crystal  symmetry  system  method  result
Mo4ScZr  F-43m, cubic  -  r2SCAN  imaginary part of the interband dielectric function at 0.5 eV 84; imaginary part of the interband dielectric function at 0.75 eV 51; imaginary part of the interband dielectric function at 1 eV 47; imaginary part of the interband dielectric function at 1.25 eV 43; imaginary part of the interband dielectric function at 1.5 eV 46; imaginary part of the interband dielectric function at 2 eV 38
Mg4PdSn2  Cmmm, orthorhombic  119Sn Mössbauer resonance  r2SCAN  tin isomer shift referenced to SnO2 or CaSnO3 2.24 mm/s; Sn quadrupole splitting 1.36 mm/s; principal component of the electric field gradient at the tin site -16.0 ×10²¹ V/m²; EFG asymmetry (Sn) 0.34
CdCl6Mn  R-3m, rhombohedral  -  r2SCAN+U+rVV10  E(VB) − E(VB−1) in the spin channel of the valence-band maximum 0.00 eV
RhPd2PtSn2  Pmc21  -  r2SCAN  stiffness coefficient c44 32.7 GPa; stiffness coefficient c55 55.6 GPa; stiffness coefficient c66 45.8 GPa
Ir9Mn2Ru  P4/mmm, tetragonal  -  r2SCAN  log-log slope of magnetic moment versus volume 1.09; bulk modulus 310 GPa
Ba2In4PdPt3  P-4m2, tetragonal  -  r2SCAN  5s orbital population per In atom (occupied states) 1.4; centre of gravity of the occupied In 5s states with respect to the Fermi energy -5.59 eV; 5p orbital population per In atom (occupied states) 2.1; centre of gravity of the occupied In 5p states with respect to the Fermi energy -2.85 eV
AcMgO6Re  P312, trigonal  -  r2SCAN shifted to the HSE06 gap  n_o(589 nm) 2.26; refractive index n_c at 589 nm 2.31
AgMg11Y  C2/m, monoclinic  -  r2SCAN  incompressibility 45 GPa